LAK predicts that the (010) surface of HfSnO4 (Cmmm) (13.6 Å film) (remark: doubtful: it includes the strain energy of another functional's geometry) has a surface energy of 1.39 J/m².
DFT-PBEsol gives an In_N× center in rock-salt InN (supercell of 32 atoms) a mean outward shift of the defect site's first shell of neighbours of 0.220 Å and a largest shift of a host atom of 0.220 Å.
DFT-PBEsol gives a V_Ba× center in cubic double perovskite Ba₂MgWO₆ (supercell of 30 atoms) a mean outward shift of the defect site's first shell of neighbours of 0.041 Å and a largest shift of a host atom of 0.082 Å.
DFT-PBE predicts that the (100) surface of Mg4PdZn (C2/m) (15.2 Å film) has a work function of 3.25 eV.